First-principles data

Within DFT-PBE, SnGeO4 in F-43m (on the lattice of TiGeO4) is found to have an average nearest-neighbor distance of 1.720 Å and an average nearest-neighbor distance at the 4-coordinate Sn site of 1.868 Å.
CaClNSn in R3m (on the lattice of PbSnNCl) was studied in DFT-PBEsol, where its average nearest-neighbor distance equals 2.505 Å and its average nearest-neighbor distance at the 6-coordinate Ca site equals 2.589 Å.